Simulation summary

The reaction O-H* + Y(MeCp)3 → O-Y(MeCp)2* + MeCpH (first ligand exchange) on hydroxylated bixbyite Y2O3(111) with 3.1 bridging OH/nm² (A = 1.94 nm² per surface cell) was studied in transition-state theory on r2SCAN+rVV10 (remark: this method missed its lab check on barriers; a higher saddle may lie on the way; the products lie above the transition state), where its log10 k_ads→TS (k in s⁻¹) at 100 °C equals 0.0, its log10 k_ads→TS (k in s⁻¹) at 200 °C equals 2.8, its log10 k_ads→TS (k in s⁻¹) at 300 °C equals 4.6 and its log10 k_ads→TS (k in s⁻¹) at 400 °C equals 5.8.